InGaS (P4/nmm) was studied in r2SCAN+rVV10, where its total magnetic moment per atom equals 0.00 μ_B/atom.
Within r2SCAN+rVV10, LaSbSe (Pnma) is found to have a total magnetic moment per atom of 0.00 μ_B/atom.